First-principles data

| Compound | System | Method | Remark | Result |
|---|---|---|---|---|
| AlN(0001), with OH on three in four of the top Al atoms and H2O on the rest | N atom (in C8H26HfN4; bonded to 2 C and Hf; one of 2 alike) of reacted Hf(NMe2)4 (turned into C8H26HfN4 (with H2 from the slab, on O)), coverage 1.00 per nm² | r2SCAN ΔSCF on r2SCAN+rVV10 geometries | not checked against measurements; the slab has an unscreened polarization field; the surface is metastable, as it has a lower form; other products may be lower | N 1s core-level shift with respect to N bound to 2 C and Hf in gas-phase Hf(NMe2)4 0.68 eV; initial-state N 1s CLS vs N bonded to 2 C and Hf in Hf(NMe2)4(g) 1.59 eV; N 1s final-state shift referenced to N bonded to 2 C and Hf in gaseous TDMAHf -0.91 eV |
| fluorinated monoclinic HfO$_2$(-111) surface (18.3 F/nm²) | N atom (bonded to 2 C and Zr; one of 2 alike) of intact adsorbed ZrCp(NMe2)3, coverage 0.76 per nm² | PBEsol ΔSCF on r2SCAN+rVV10 geometries | not checked against measurements; the surface is metastable, as it has a lower form; partly dissociated, with a bond stretched by over 18%; a bond of the surface opens | ΔBE N 1s vs. isolated ZrCp(NMe2)3 molecule (N bonded to 2 C and Zr, 3-atom average) 1.47 eV |
| hydroxyl-terminated α-Al$_2$O$_3$(0001) at a bridging OH coverage of 15.3 nm⁻² | N atom (in a molecule with no bond to the surface; bonded to 2 C and Si; accepting an H bond from O) of intact adsorbed trimethyl(pyrrolidino)silane, coverage 0.73 per nm² | HSE06 ΔSCF on r2SCAN+rVV10 geometries | not checked against measurements | core-level N 1s binding-energy shift (relative to N bonded to 2 C and Si in gaseous SiMe3(NC4H8)) -0.53 eV |